First-principles data

Task: estimate the DFT-r2SCAN result for TiPd14Ag [P4/mmm].
Answer: interband ε2 (3 eV) 12 and interband ε2 (5 eV) 5.3

Q: What does DFT-r2SCAN give for Y3Co4Al12 [P63/mmc]?
A: The interband ε2 (3 eV) is 19 and the interband ε2 (5 eV) is 11.